Q: What does DFT-r2SCAN give for Gd2Cu2Tl [Cmmm]?
A: The formation energy from the elements is -0.32 eV/atom.